Relaxed structures from a DFT study of Cu on Si's site at the Si core of the Lomer edge dislocation in SiC (F-43m)

They can include metastable forms and reference structures, such as a clean host or a free molecule. Learned potentials proposed many of the starting structures, and made any amorphous part.

The defect in the dipole's cell (C280CuSi279, charge -1, net moment 2 μB), relaxed in r2SCAN:
560
Lattice="15.3561 -15.482 -1.5404 15.3562 15.482 1.5401 0 0 12.3218" pbc="T T T"
Si 15.326 -13.819 0
C 13.923 -12.654 0
C 16.982 -12.727 0.001
Si 15.752 -9.398 0.001
Si 18.835 -9.439 0.002
Si 12.741 -9.322 0
Si 9.73 -9.21 0
C 14.279 -8.267 0
C 17.314 -8.303 0
C 20.421 -8.326 -0.011
C 8.188 -8.199 0
C 11.272 -8.211 0
Si 6.648 -5.167 0
Si 9.727 -5.167 0
Si 12.735 -5.075 0
Si 15.73 -4.988 0
Si 18.817 -4.943 -0.001
Si 21.964 -4.874 0
Si 25.123 -4.874 0
C 8.187 -4.187 -0.001
C 5.178 -4.065 -0.001
C 11.197 -4.065 -0.001
C 14.163 -3.908 0
C 17.211 -3.856 0
C 20.336 -3.785 -0.001
C 26.752 -3.785 -0.001
C 23.544 -3.686 -0.001
Si 7.037 -1.046 -0.003
Si 9.338 -1.047 -0.003
Si 4.184 -0.68 -0.002
Si 12.191 -0.68 -0.002
Si 1.134 -0.58 0.001
Si 15.241 -0.58 0.001
Si 18.348 -0.513 0
Si 28.739 -0.513 0
Si 21.547 -0.363 0
Si 25.54 -0.363 0
C 15.076 -14.905 1.54
Si 14.079 -11.565 1.54
Si 17.133 -11.631 1.54
C 18.759 -10.561 1.54
C 15.667 -10.492 1.54
C 12.68 -10.377 1.54
Si 8.188 -7.186 1.54
Si 11.274 -7.19 1.54
Si 14.289 -7.198 1.54
Si 17.326 -7.191 1.54
Si 20.431 -7.194 1.54
Si 23.544 -7.199 1.54
C 6.64 -6.182 1.54
C 9.735 -6.182 1.54
C 12.779 -6.122 1.54
C 15.787 -6.082 1.54
C 18.862 -6.065 1.54
C 21.986 -6.024 1.54
Si 8.187 -3.183 1.538
Si 5.251 -3.021 1.539
Si 11.124 -3.021 1.539
Si 14.035 -2.821 1.541
Si 17.09 -2.755 1.54
Si 20.252 -2.663 1.54
Si 26.836 -2.663 1.54
Si 23.544 -2.534 1.54
C 6.773 -2.06 1.538
C 9.602 -2.06 1.537
C 3.932 -1.762 1.54
C 12.443 -1.762 1.54
C 15.459 -1.669 1.541
C 18.554 -1.608 1.54
C 28.534 -1.608 1.54
C 21.768 -1.477 1.54
C 25.32 -1.477 1.54
Si 6.287 1.416 1.537
Si 10.088 1.416 1.537
Si 3.072 1.6 1.542
Si 13.302 1.6 1.542
Si 16.406 1.663 1.541
Si 19.433 1.758 1.54
Si 27.655 1.759 1.54
Si 22.254 2.085 1.54
Si 24.834 2.085 1.54
C 8.186 2.226 1.46
C 4.812 2.648 1.543
C 11.562 2.648 1.543
C 14.749 2.755 1.541
C 17.809 2.828 1.54
C 20.699 3.046 1.54
C 26.389 3.046 1.54
C 23.544 3.321 1.54
Si 6.618 5.965 1.55
Si 12.896 6.043 1.542
Si 15.979 6.084 1.541
Si 18.991 6.16 1.541
Si 22.001 6.272 1.54
C 8.188 7.131 1.538
C 11.31 7.156 1.529
C 14.417 7.179 1.54
C 17.453 7.215 1.541
C 20.459 7.27 1.54
Si 18.996 10.407 1.54
Si 12.915 10.539 1.539
Si 16.001 10.494 1.54
C 14.521 11.626 1.54
C 17.568 11.574 1.54
Si 9.758 5.965 1.55
Si 15.326 -13.819 3.08
C 13.923 -12.653 3.08
C 16.982 -12.727 3.08
Si 15.752 -9.398 3.08
Si 18.835 -9.439 3.079
Si 12.741 -9.322 3.08
Si 9.73 -9.21 3.081
C 14.279 -8.267 3.081
C 17.314 -8.303 3.081
C 20.421 -8.326 3.091
C 8.188 -8.199 3.081
C 11.272 -8.211 3.081
Si 6.649 -5.166 3.081
Si 9.726 -5.166 3.081
Si 12.735 -5.074 3.081
Si 15.73 -4.988 3.081
Si 18.816 -4.943 3.082
Si 21.964 -4.874 3.081
Si 25.123 -4.874 3.081
C 8.187 -4.185 3.081
C 5.178 -4.064 3.081
C 11.197 -4.064 3.081
C 14.163 -3.908 3.081
C 17.21 -3.856 3.081
C 20.336 -3.785 3.081
C 26.752 -3.785 3.081
C 23.544 -3.686 3.081
Si 7.041 -1.052 3.081
Si 9.333 -1.052 3.081
Si 4.193 -0.676 3.081
Si 12.182 -0.676 3.081
Si 1.138 -0.58 3.081
Si 15.237 -0.579 3.081
Si 18.347 -0.513 3.081
Si 28.741 -0.513 3.081
Si 21.547 -0.363 3.081
Si 25.541 -0.363 3.081
C 5.906 0.362 3.081
C 10.469 0.362 3.081
C 2.811 0.514 3.081
C 13.564 0.514 3.081
C 16.656 0.577 3.081
C 19.756 0.674 3.081
C 27.332 0.674 3.081
C 22.724 1.069 3.081
C 24.363 1.069 3.081
Cu 8.191 3.572 3.081
Si 4.938 3.77 3.081
Si 11.436 3.771 3.081
Si 14.598 3.851 3.081
Si 17.652 3.917 3.081
Si 20.607 4.098 3.081
Si 26.481 4.098 3.08
Si 23.544 4.286 3.08
C 6.502 4.902 3.081
C 9.873 4.902 3.081
C 12.972 4.921 3.081
C 16.064 4.99 3.081
C 19.051 5.105 3.081
C 22.012 5.267 3.081
C 25.075 5.267 3.081
Si 11.3 8.287 3.081
Si 14.405 8.291 3.081
Si 17.442 8.284 3.081
Si 20.457 8.292 3.081
C 12.869 9.416 3.081
C 15.944 9.4 3.081
C 18.953 9.36 3.081
C 9.745 9.458 3.081
Si 14.642 12.727 3.081
Si 17.696 12.661 3.081
C 16.272 13.813 3.081
C 15.073 -14.905 4.621
Si 14.08 -11.565 4.62
Si 17.134 -11.632 4.619
C 18.768 -10.562 4.618
C 15.67 -10.491 4.62
C 12.681 -10.377 4.621
Si 8.188 -7.186 4.621
Si 11.274 -7.19 4.621
Si 14.289 -7.198 4.621
Si 17.327 -7.191 4.621
Si 20.43 -7.193 4.624
Si 23.544 -7.201 4.619
C 6.64 -6.182 4.621
C 9.735 -6.182 4.621
C 12.779 -6.122 4.621
C 15.787 -6.082 4.621
C 18.862 -6.065 4.625
C 21.987 -6.026 4.623
Si 8.187 -3.183 4.623
Si 5.251 -3.021 4.622
Si 11.124 -3.021 4.622
Si 14.035 -2.821 4.621
Si 17.09 -2.755 4.621
Si 20.252 -2.663 4.621
Si 26.836 -2.663 4.621
Si 23.544 -2.534 4.621
C 6.773 -2.06 4.624
C 9.602 -2.06 4.624
C 3.932 -1.762 4.621
C 12.443 -1.762 4.621
C 15.459 -1.669 4.621
C 18.554 -1.608 4.621
C 28.534 -1.608 4.621
C 21.768 -1.476 4.621
C 25.32 -1.477 4.621
Si 6.287 1.416 4.624
Si 10.088 1.416 4.624
Si 3.072 1.6 4.619
Si 13.302 1.6 4.619
Si 16.406 1.663 4.621
Si 19.433 1.759 4.621
Si 27.655 1.759 4.621
Si 22.254 2.085 4.621
Si 24.834 2.085 4.621
C 4.812 2.648 4.618
C 11.562 2.648 4.618
C 14.749 2.755 4.62
C 17.809 2.828 4.621
C 20.699 3.046 4.621
C 26.389 3.046 4.621
C 23.544 3.321 4.621
Si 6.618 5.965 4.612
Si 9.758 5.965 4.611
Si 12.896 6.043 4.619
Si 15.979 6.084 4.62
Si 18.991 6.16 4.621
Si 22.001 6.272 4.621
C 8.188 7.131 4.623
C 11.31 7.156 4.632
C 14.417 7.179 4.621
C 17.453 7.215 4.621
C 20.459 7.271 4.621
Si 18.996 10.408 4.621
Si 12.915 10.539 4.622
Si 16.002 10.494 4.621
C 14.521 11.626 4.621
C 17.568 11.574 4.621
C 8.186 2.226 4.701
Si 8.187 3.56 6.117
C 6.601 4.784 6.15
C 9.774 4.784 6.149
Si 15.321 -13.819 6.161
C 13.92 -12.653 6.161
C 16.975 -12.725 6.161
Si 15.753 -9.399 6.16
Si 18.835 -9.444 6.159
Si 12.741 -9.322 6.161
Si 9.73 -9.21 6.161
C 20.435 -8.35 6.16
C 14.28 -8.267 6.161
C 17.317 -8.305 6.16
C 8.188 -8.199 6.161
C 11.273 -8.212 6.161
Si 6.648 -5.167 6.162
Si 9.727 -5.167 6.162
Si 12.736 -5.075 6.161
Si 15.731 -4.989 6.161
Si 18.817 -4.943 6.163
Si 21.965 -4.875 6.162
Si 25.122 -4.875 6.162
C 8.187 -4.187 6.163
C 5.177 -4.066 6.162
C 11.197 -4.066 6.162
C 14.163 -3.908 6.161
C 17.211 -3.856 6.162
C 20.336 -3.785 6.162
C 26.751 -3.785 6.162
C 23.544 -3.686 6.162
Si 7.037 -1.046 6.164
Si 9.337 -1.047 6.164
Si 4.184 -0.68 6.164
Si 12.191 -0.68 6.163
Si 1.135 -0.58 6.16
Si 15.241 -0.58 6.16
Si 18.348 -0.513 6.161
Si 28.739 -0.513 6.161
Si 21.547 -0.362 6.161
Si 25.541 -0.362 6.161
C 5.886 0.358 6.166
C 10.488 0.358 6.166
C 2.805 0.514 6.16
C 13.57 0.514 6.16
C 16.658 0.577 6.161
C 19.757 0.674 6.161
C 27.331 0.674 6.161
C 22.725 1.069 6.161
C 24.363 1.069 6.161
Si 4.922 3.758 6.152
Si 11.453 3.758 6.152
Si 14.598 3.85 6.159
Si 17.651 3.917 6.161
Si 20.606 4.098 6.161
Si 26.481 4.099 6.161
Si 23.544 4.287 6.161
C 12.963 4.92 6.159
C 16.061 4.99 6.16
C 19.051 5.105 6.161
C 22.012 5.267 6.161
C 25.075 5.267 6.161
Si 11.301 8.289 6.164
Si 14.405 8.29 6.161
Si 17.442 8.284 6.161
Si 20.457 8.292 6.161
C 12.869 9.417 6.165
C 15.944 9.4 6.161
C 18.952 9.36 6.161
C 9.744 9.457 6.164
Si 14.642 12.727 6.162
Si 17.696 12.661 6.161
C 16.272 13.813 6.161
C 15.072 -14.905 7.701
Si 14.079 -11.565 7.701
Si 17.13 -11.633 7.701
C 18.765 -10.561 7.701
C 15.669 -10.491 7.701
C 12.68 -10.377 7.701
Si 8.188 -7.187 7.701
Si 11.275 -7.191 7.701
Si 14.29 -7.199 7.701
Si 17.328 -7.194 7.701
Si 20.438 -7.205 7.701
Si 23.544 -7.208 7.701
C 6.639 -6.184 7.701
C 9.736 -6.184 7.701
C 12.78 -6.123 7.701
C 15.789 -6.084 7.701
C 18.867 -6.072 7.701
C 21.988 -6.031 7.701
Si 8.187 -3.183 7.703
Si 5.25 -3.022 7.702
Si 11.125 -3.022 7.702
Si 14.038 -2.823 7.702
Si 17.09 -2.754 7.701
Si 20.252 -2.662 7.701
Si 26.835 -2.662 7.701
Si 23.544 -2.533 7.701
C 6.772 -2.06 7.704
C 9.603 -2.06 7.704
C 3.929 -1.765 7.703
C 12.446 -1.765 7.703
C 15.46 -1.669 7.701
C 18.554 -1.608 7.701
C 28.533 -1.608 7.701
C 21.769 -1.476 7.701
C 25.319 -1.476 7.701
Si 6.237 1.425 7.697
Si 10.138 1.425 7.697
Si 3.057 1.597 7.7
Si 13.318 1.597 7.699
Si 16.41 1.663 7.701
Si 19.434 1.759 7.701
Si 27.653 1.759 7.701
Si 22.254 2.086 7.701
Si 24.833 2.085 7.701
C 8.187 2.403 7.7
C 4.786 2.654 7.699
C 11.589 2.653 7.699
C 14.757 2.757 7.701
C 17.811 2.829 7.701
C 20.699 3.047 7.701
C 26.388 3.047 7.701
C 23.544 3.322 7.701
Si 6.627 5.941 7.694
Si 9.748 5.941 7.694
Si 12.896 6.037 7.699
Si 15.978 6.083 7.701
Si 18.99 6.16 7.701
Si 22.001 6.272 7.701
C 8.188 7.115 7.7
C 11.297 7.132 7.7
C 14.414 7.177 7.701
C 17.451 7.214 7.701
C 20.459 7.27 7.701
Si 18.995 10.407 7.702
Si 12.914 10.539 7.703
Si 16.001 10.493 7.702
C 14.52 11.626 7.702
C 17.568 11.574 7.701
Si 15.321 -13.819 9.242
C 13.92 -12.653 9.242
C 16.975 -12.725 9.242
Si 15.753 -9.399 9.242
Si 18.835 -9.444 9.243
Si 12.741 -9.322 9.242
Si 9.73 -9.21 9.242
C 20.435 -8.35 9.242
C 14.28 -8.268 9.242
C 17.317 -8.305 9.242
C 8.188 -8.2 9.242
C 11.273 -8.212 9.242
Si 6.648 -5.168 9.242
Si 9.727 -5.168 9.242
Si 12.736 -5.076 9.241
Si 15.731 -4.989 9.241
Si 18.817 -4.943 9.24
Si 21.965 -4.875 9.241
Si 25.122 -4.875 9.241
C 8.187 -4.188 9.242
C 5.177 -4.067 9.242
C 11.198 -4.067 9.241
C 14.165 -3.91 9.241
C 17.212 -3.856 9.24
C 20.337 -3.785 9.24
C 26.751 -3.785 9.24
C 23.544 -3.686 9.24
Si 7.038 -1.047 9.242
Si 9.337 -1.047 9.241
Si 4.181 -0.681 9.242
Si 12.194 -0.681 9.241
Si 1.132 -0.581 9.242
Si 15.243 -0.581 9.241
Si 18.349 -0.513 9.241
Si 28.738 -0.513 9.241
Si 21.547 -0.362 9.241
Si 25.54 -0.362 9.241
C 5.897 0.369 9.242
C 10.478 0.369 9.242
C 2.803 0.514 9.242
C 13.571 0.514 9.242
C 16.659 0.577 9.241
C 19.757 0.674 9.241
C 27.33 0.674 9.241
C 22.725 1.069 9.241
C 24.363 1.069 9.241
Si 8.188 3.578 9.242
Si 4.914 3.758 9.242
Si 11.461 3.757 9.242
Si 14.601 3.849 9.242
Si 17.652 3.917 9.241
Si 20.607 4.099 9.241
Si 26.481 4.099 9.241
Si 23.544 4.287 9.241
C 6.599 4.785 9.242
C 9.776 4.785 9.242
C 12.966 4.92 9.241
C 16.062 4.991 9.241
C 19.051 5.105 9.241
C 22.012 5.267 9.241
C 25.075 5.267 9.241
Si 11.294 8.277 9.242
Si 14.403 8.288 9.241
Si 17.441 8.283 9.241
Si 20.456 8.291 9.241
C 12.864 9.41 9.242
C 15.942 9.398 9.241
C 18.951 9.359 9.241
C 9.743 9.451 9.241
Si 14.641 12.728 9.241
Si 17.693 12.659 9.242
C 16.271 13.813 9.241
C 15.073 -14.905 10.782
Si 14.08 -11.565 10.782
Si 17.134 -11.632 10.784
C 18.768 -10.562 10.784
C 15.67 -10.491 10.782
C 12.681 -10.377 10.782
Si 8.188 -7.187 10.782
Si 11.275 -7.191 10.782
Si 14.29 -7.198 10.782
Si 17.327 -7.192 10.782
Si 20.431 -7.193 10.779
Si 23.544 -7.201 10.783
C 6.639 -6.183 10.782
C 9.736 -6.183 10.782
C 12.779 -6.123 10.782
C 15.788 -6.083 10.782
C 18.862 -6.065 10.778
C 21.987 -6.026 10.779
Si 8.187 -3.183 10.78
Si 5.25 -3.022 10.781
Si 11.125 -3.022 10.781
Si 14.038 -2.823 10.781
Si 17.091 -2.755 10.781
Si 20.252 -2.663 10.781
Si 26.835 -2.663 10.781
Si 23.544 -2.534 10.781
C 6.772 -2.06 10.779
C 9.603 -2.06 10.779
C 3.929 -1.765 10.78
C 12.446 -1.765 10.78
C 15.46 -1.669 10.782
C 18.555 -1.609 10.781
C 28.533 -1.608 10.781
C 21.769 -1.477 10.781
C 25.319 -1.477 10.781
Si 6.237 1.425 10.786
Si 10.138 1.425 10.786
Si 3.057 1.597 10.784
Si 13.318 1.597 10.783
Si 16.41 1.663 10.782
Si 19.434 1.759 10.782
Si 27.653 1.759 10.782
Si 22.254 2.085 10.782
Si 24.833 2.085 10.782
C 8.188 2.403 10.783
C 4.786 2.654 10.784
C 11.589 2.653 10.784
C 14.757 2.757 10.782
C 17.811 2.829 10.782
C 20.699 3.047 10.782
C 26.388 3.047 10.782
C 23.544 3.322 10.782
Si 6.627 5.941 10.789
Si 9.748 5.941 10.789
Si 12.896 6.037 10.784
Si 15.978 6.083 10.782
Si 18.99 6.16 10.782
Si 22.001 6.272 10.782
C 8.188 7.115 10.783
C 11.297 7.132 10.783
C 14.414 7.177 10.782
C 17.451 7.214 10.782
C 20.458 7.27 10.782
Si 18.995 10.406 10.782
Si 12.914 10.538 10.78
Si 16 10.492 10.781
C 14.52 11.626 10.78
C 17.566 11.572 10.782
C 5.886 0.358 12.317
C 10.489 0.358 12.317
C 2.805 0.514 12.323
C 13.57 0.514 12.323
C 16.658 0.577 12.322
C 19.757 0.674 12.322
C 27.331 0.674 12.322
C 22.725 1.069 12.322
C 24.363 1.069 12.322
Si 4.922 3.758 12.331
Si 11.453 3.758 12.331
Si 14.597 3.85 12.324
Si 17.651 3.917 12.322
Si 20.606 4.098 12.322
Si 26.481 4.099 12.322
Si 23.544 4.287 12.322
C 6.601 4.784 12.334
C 9.774 4.784 12.334
C 12.963 4.92 12.324
C 16.061 4.99 12.323
C 19.051 5.105 12.322
C 22.012 5.267 12.322
C 25.075 5.267 12.322
Si 11.301 8.289 12.319
Si 14.404 8.29 12.322
Si 17.442 8.284 12.322
Si 20.457 8.291 12.322
C 12.869 9.417 12.318
C 15.943 9.399 12.322
C 18.952 9.359 12.322
C 9.744 9.457 12.319
Si 14.64 12.727 12.321
Si 17.693 12.659 12.321
C 16.271 13.813 12.322
Si 8.187 3.56 12.367
